Computed values

Calculations on trigonal Mo4 S1 Se7 [P3m1] (biaxial ε_∥ = +1%, (0001) plane) with GFN1-xTB (tight binding) (remark: doubtful: it relaxed to a cell whose proportions differ from the given one's by over 8%) yield an electron effective mass of 0.88 m_e.
Calculations on Li2PdSe2 [Immm] with PBEsol (remark: doubtful: the gap is so narrow that the bands may be inverted) yield an electron effective mass of 0.28 m_e.
With LDA+U, we obtain for tetragonal Ba1 Ca1 O4 Ti1 [I4mm] (remark: doubtful) an electron effective mass of 0.63 m_e.
Calculations on TaNbO5 [Pmm2] (+2% biaxial strain in the (001) plane, other dimensions held) with PBE yield an electron effective mass of 0.57 m_e.